DFT results

rev-vdW-DF2 run on TaWZrS6 [Cm] finished: volume per atom = 20 Å³/atom